wurtzite gallium nitride (space group P6₃mc), pair made of Ge at the Ga position and Mn at the Ga position (GeGa–MnGa), charge 0, spin 5/2, about C1 symmetry, nucleus: Ga with 4 N at 1.91 to 1.96 Å, 3.18 Å from the atom with the most spin, the lower in isotropic coupling's size of 2 such | r²SCAN on HSE06 geometries | nuclear quadrupole coupling constant (NQCC) of gallium-69: -8.77 MHz | spin density integrated over the atom's Voronoi cell: 0.008 electrons
beta-Ga2O3 (space group C2/m), K on Ga's site, charge -1, spin 1/2, on the Ga site with 6 O at a mean 2.00 Å, about C1 symmetry, nucleus: Ga with 6 O at 1.93 to 2.08 Å, 3.26 Å from the atom with the most spin | r²SCAN on HSE06 geometries (remark: this charge is never the stable one) | nuclear quadrupole coupling constant (NQCC) of gallium-69: 9.65 MHz | spin density integrated over the atom's Voronoi cell: -0.002 electrons